rhombohedral CaSrO2 (space group R-3m) was studied in PET-OMat-S (machine-learned potential) (remark: without LO-TO splitting), where its highest zone-center phonon frequency equals 430 cm-1. Within HSE06 hybrid DFT, trigonal VTi3C2Ge2 (space group P3m1) is found to have a formation energy of -0.8 eV/atom. K5InO2S (space group P4/mmm) was studied in SevenNet-l3i5 (machine-learned potential) (remark: without LO-TO splitting), where its highest zone-center phonon frequency equals 435 cm-1. Within r2SCAN meta-GGA, orthorhombic SnZnCu2S2Te2 (space group Fmm2) (under 8 GPa) is found to have a volume of 22 Å³/atom.